crystal & space group & case & theory & remark & core energy above that of the lowest structure in r2SCAN (mean of the C and Si cores) [eV/Å] \\
\hline
SiC & #186 & basal 30° Shockley partial, 4H polytype, Burgers vector 1/3⟨1-100⟩, line along ⟨11-20⟩, glide plane (0001), core structure: shuffle set, without the glide set's core column, dipole array with cores 17 Å apart & HSE06 on r2SCAN geometries & the same calculation in r2SCAN missed its lab check; the cell has little or no gap, so it may not be converged; the structures' cores lie at unlike spacings & 0.947 \\